Calculated properties

HSEsol gives Pb₂PtHfSn₂O₁₂ (space group P2/c, No. 13) a calculated band gap of 1.79 eV.
r2SCAN predicts that a TbS₂(112) slab (space group P2₁/c, No. 14) (remark: may be polar) has a surface energy of 0.70 J/m².
HSE06 predicts that NiMnO₃ (space group R3c, No. 161) has a net moment of 0.20 μB per atom. Experimentally, NiMnO3 (R-3) has a saturation moment per atom of 0.088 μB (298 K, room temperature, not ground state).
r2SCAN+rVV10 gives Al7Sb3Te7 (space group R3) a density of 4.33 g/cm³ and a cohesive energy of 3.43 eV/atom.
r2SCAN+U gives the (111) surface of Mn2FeSbO6 (space group P21/c) a surface energy of 1.26 J/m².
r2SCAN predicts that the neutral C vacancy in UZrC₂ (space group I4₁/amd, No. 141) (C-rich) has a defect formation energy of 1.83 eV.
r2SCAN gives a LaBi₁₁AuTa₃O₂₈(100) slab (space group P1, No. 1) a surface energy of 0.61 J/m².
r2SCAN gives GeSi₂ (space group Cmcm, No. 63) a density of 3.41 g/cm³, an energy above competing phases of 19 meV/atom and a cohesive energy of 4.39 eV/atom.